{"compound": "one Zr atom on free-standing monolayer 1T-HfS2 with two S vacancies, one in each face and as close as they can be", "method": "r2SCAN+rVV10", "remark": "this method missed its lab check; includes a lasting relaxation of the sheet", "saddle-point energy for permeation relative to the free atom [eV]": -3.49, "transition-state energy for passing through the sheet, relative to bulk Zr [eV]": 2.47, "ΔE_TS for passing through the sheet (ref. adatom on pristine sheet) [eV]": 1.29}
{"compound": "Mo single atom + V_Se(top) + V_Se(bottom), nearest pair, in free-standing 1T-HfSe2 monolayer", "method": "RPBE on r2SCAN+rVV10 geometries", "remark": "the same calculation in r2SCAN+rVV10 missed its lab check; may not be converged; includes a lasting relaxation of the sheet; the empty opening is metastable", "saddle-point energy for permeation relative to the free atom [eV]": -2.28, "ΔE_TS for passing through the sheet (ref. adatom on pristine sheet) [eV]": 0.57}
{"compound": "one Ti atom on freestanding single-layer h-BN with an isolated N monovacancy", "method": "rev-vdW-DF2 on r2SCAN+rVV10 geometries", "remark": "the same calculation in r2SCAN+rVV10 missed its lab check", "saddle-point energy for permeation relative to the free atom [eV]": -1.37, "ΔE_TS for passing through the sheet (ref. adatom on pristine sheet) [eV]": -0.46}
{"compound": "one Nb atom on a perfect, vacancy-free 1H-WS2 ML sheet (freestanding)", "method": "r2SCAN+rVV10", "remark": "this method missed its lab check", "saddle-point energy for permeation relative to the free atom [eV]": 0.87, "transition-state energy for passing through the sheet, relative to bulk Nb [eV]": 7.63}
{"compound": "one Zn atom on free-standing pristine monolayer 1T-HfSe2", "method": "rev-vdW-DF2 on r2SCAN+rVV10 geometries", "remark": "the same calculation in r2SCAN+rVV10 missed its lab check; may not be converged", "saddle-point energy for permeation relative to the free atom [eV]": 2.39}
{"compound": "one Ti atom on free-standing pristine monolayer 1H-WS2", "method": "RPBE on r2SCAN+rVV10 geometries", "remark": "the same calculation in r2SCAN+rVV10 missed its lab check", "saddle-point energy for permeation relative to the free atom [eV]": 1.73}
{"compound": "isolated Se atom on suspended monolayer h-BN with one N monovacancy", "system": "the relaxed defect's two sides differ, and one is called the upper", "method": "RPBE-D3(0) on r2SCAN+rVV10 geometries", "remark": "r2SCAN+rVV10 missed the one such barrier measured; partly strain, at r2SCAN+rVV10's lattice constant", "saddle-point energy for passage through the sheet relative to the isolated atom [eV]": -0.87, "energy relative to an adatom on the pristine sheet (at the transition state for passing through) [eV]": -0.46}
{"compound": "isolated Ti atom on free-standing monolayer 1H-MoS2 with one Re-for-Mo substitution", "method": "RPBE on r2SCAN+rVV10 geometries", "remark": "the same calculation in r2SCAN+rVV10 missed its lab check", "saddle-point energy for permeation relative to the free atom [eV]": -1.01, "ΔE_TS for passing through the sheet (ref. adatom on pristine sheet) [eV]": 1.07}
{"compound": "one Ta atom on free-standing monolayer 1H-MoS2 with one S vacancy in the upper face", "method": "rev-vdW-DF2 on r2SCAN+rVV10 geometries", "remark": "the same calculation in r2SCAN+rVV10 missed its lab check", "saddle-point energy for permeation relative to the free atom [eV]": -2.77, "ΔE_TS for passing through the sheet (ref. adatom on pristine sheet) [eV]": 0.39}
{"compound": "Mg single atom + V_S(top) + V_S(bottom), nearest pair, in free-standing 1T-SnS2 monolayer", "method": "RPBE on r2SCAN+rVV10 geometries", "remark": "the same calculation in r2SCAN+rVV10 missed its lab check; may not be converged", "saddle-point energy for permeation relative to the free atom [eV]": -0.72, "ΔE_TS for passing through the sheet (ref. adatom on pristine sheet) [eV]": 1.02}
{"compound": "lone zirconium atom on a free-standing one-layer 1T-PtSe2 membrane with one missing Se atom in the top face", "method": "RPBE on r2SCAN+rVV10 geometries", "remark": "the same calculation in r2SCAN+rVV10 missed its lab check; may not be converged", "saddle-point energy for permeation relative to the free atom [eV]": -3.60, "ΔE_TS for passing through the sheet (ref. adatom on pristine sheet) [eV]": -0.31}
{"compound": "single Nb atom on free-standing monolayer 1H-MoS2 with one S of the top layer substituted by O", "method": "rev-vdW-DF2 on r2SCAN+rVV10 geometries", "remark": "the same calculation in r2SCAN+rVV10 missed its lab check", "saddle-point energy for permeation relative to the free atom [eV]": -1.33, "ΔE_TS for passing through the sheet (ref. adatom on pristine sheet) [eV]": 1.64}
{"compound": "one Mo atom on free-standing monolayer 1H-MoS2 with Re in place of one Mo", "method": "RPBE on r2SCAN+rVV10 geometries", "remark": "the same calculation in r2SCAN+rVV10 missed its lab check", "saddle-point energy for permeation relative to the free atom [eV]": 0.37, "ΔE_TS for passing through the sheet (ref. adatom on pristine sheet) [eV]": 1.19}
{"compound": "one Mn atom on freestanding single-layer h-BN with an isolated N monovacancy", "method": "HSE06+rVV10 on r2SCAN+rVV10 geometries", "remark": "the same calculation in r2SCAN+rVV10 missed its lab check; the top is a crossing of two electronic states", "saddle-point energy for permeation relative to the free atom [eV]": 1.09, "ΔE_TS for passing through the sheet (ref. adatom on pristine sheet) [eV]": 1.27}
{"compound": "one Ir atom on free-standing monolayer 1H-MoS2 with a 21.8° tilt boundary of pentagons and heptagons, with S-S bonds", "method": "RPBE on r2SCAN+rVV10 geometries", "remark": "the same calculation in r2SCAN+rVV10 missed its lab check; the path didn't fully converge", "saddle-point energy for permeation relative to the free atom [eV]": -4.59, "ΔE_TS for passing through the sheet (ref. adatom on pristine sheet) [eV]": -2.14}
{"compound": "one Fe atom on free-standing graphene with a divacancy", "method": "rev-vdW-DF2 on r2SCAN+rVV10 geometries", "remark": "the same calculation in r2SCAN+rVV10 missed its lab check; may not be converged", "saddle-point energy for permeation relative to the free atom [eV]": -5.37, "ΔE_TS for passing through the sheet (ref. adatom on pristine sheet) [eV]": -4.82}